Sc3La (Cmmm)
functional: DFT-r2SCAN
lowest optical phonon at the zone centre (negative if imaginary): 66.25 cm⁻¹

ScSb3Se6 (R3m)
functional: r2SCAN0
calculated band gap: 1.4 eV

L10 CuAu (P4/mmm), [001] axis strained uniaxially by -0.8%
functional: DFT-r2SCAN
remark: doubtful: the k-mesh, or the interpolation on it, may be too coarse
energy relative to the unstrained cell: 0.441 meV/atom
uniaxial stress, positive in tension: -0.656 GPa

Pb4SnS2Te3 (Cm)
functional: SevenNet-0 (machine-learned potential)
bulk modulus: 30 GPa

NiAl4Sn (P4/mmm)
functional: PET-OMat-S (machine-learned potential)
bulk modulus: 71 GPa

Ir2YGeP (I4mm)
functional: DFT-PBEsol
bulk modulus: 185 GPa

MnBaSO (P21/m), biaxial ε∥ = -1%, (010) plane
functional: DFT-HSE06
calculated band gap: 3.1 eV

In4AlAsSb4 (R3m)
functional: PET-MAD-S 1.6 (machine-learned potential)
elastic constant C44: 21.14 GPa
Poisson's ratio (Hill average): 0.290
Vickers hardness (empirical estimate): 3.453 GPa
longitudinal speed of sound in a polycrystal: 3.794 km/s
transverse speed of sound in a polycrystal: 2.064 km/s
elastic Debye temperature: 215.0 K

In3AlN4 (Pm)
functional: DFT-r2SCAN
remark: without LO-TO splitting
highest zone-center phonon: 675 cm⁻¹

PtCaF (R-3m)
functional: PET-MAD-S 1.6 (machine-learned potential)
formation energy: -2.4 eV per atom

InAl7N5P3 (Pm)
functional: DFT-r2SCAN
electron effective mass: 0.30 electron masses

strontium zinc oxide (R-3m), +2.4% biaxial strain parallel to (0001), zero out-of-plane strain
functional: PBEsol+D3(BJ)
energy relative to the unstrained cell: 7.268 meV/atom
mean in-plane stress, positive in tension: 2.731 GPa

Ag2HgGeSe4 (I-4)
functional: optB88-vdW
formation energy: -0.2 eV per atom

Zn2Ru3Ta (P4/mmm)
functional: DFT-PBEsol
density of states within about 0.4 eV of the Fermi level: 0.750 states/eV per atom
highest zone-centre vibration of the computed cell: 251.8 cm⁻¹

TaTiSi2 (Pmc21)
functional: DFT-PBEsol
lowest optical phonon at the zone centre (negative if imaginary): 120.0 cm⁻¹
electron-phonon coupling constant λ: 0.434
electrons' mean free path at 300 K: 4.989 nm

CdMg2TeSe2 (Cc)
functional: DFT-HSE06
remark: doubtful: it includes the strain energy of another functional's geometry
energy of mixing from Mg2CdTe3 and Mg2CdSe3 in the Cc structure: 15.18 meV/atom

Ti4CN2 (I4/mmm)
functional: rev-vdW-DF2
density of states within about 0.2 eV of the Fermi level: 0.614 states/eV per atom

Zn3Be2S2Te3 (R3m)
functional: PET-OMat-S (machine-learned potential)
elastic constant C44: 25.81 GPa
Poisson's ratio (Hill average): 0.294
longitudinal speed of sound in a polycrystal: 4.330 km/s
transverse speed of sound in a polycrystal: 2.340 km/s
elastic Debye temperature: 272.7 K

PbCs2Cl4Br2 (I4/mmm)
functional: DFT-r2SCAN
formation energy: -1.6 eV per atom

AgPdZr (P4/nmm)
functional: MACE-MPA-0 (machine-learned potential)
volume: 18 Å³ per atom

ordered Cs0.5K0.25Rb0.25AuSe (Imm2), [100] axis strained uniaxially by -2%
functional: MACE-MPA-0 (machine-learned potential)
remark: doubtful: it relaxed to a cell whose proportions differ from the given one's by over 8%
energy relative to the unstrained cell: 1.842 meV/atom
uniaxial stress, positive in tension: -0.806 GPa

TaAgCl6 (R-3), biaxial ε∥ = +0.75%, (0001) plane
functional: PET-OMAD-S+D3(BJ) (machine-learned potential)
lowest optical phonon at the zone centre (negative if imaginary): 53.47 cm⁻¹

ZnPdSrBa (R3m), using the BaSrPdAl cell parameters
functional: rev-vdW-DF2
remark: doubtful
mean Fermi velocity: 3.078 10⁵ m/s

CeSH (P63/mmc), using the CeSeH cell parameters
functional: DFT-PBEsol
density of states within about 0.2 eV of the Fermi level: 2.253 states/eV per atom
spin polarisation near the Fermi level: 96.97 %
largest spin moment on one atom: 0.828 μB